First-principles data

Calculations on the ligand transfer F* + SiHCl(CH3)2 → H* + SiFCl(CH3)2, which hands H to a top Zn atom (originally bonded to 5 F) on ZnF2(110) (1.65 nm² cell) with r2SCAN+rVV10 yield a H-Zn distance at the transition state (a bond that the reaction forms) of 1.57 Å, a Si-F distance at the transition state (a bond that the reaction forms) of 1.72 Å, a Si-H distance at the transition state (a bond that the reaction breaks) of 2.10 Å, a F-Zn distance at the transition state (a bond that the reaction breaks) of 2.67 Å and a lower bound on the transition state's imaginary frequency of 106 cm-1.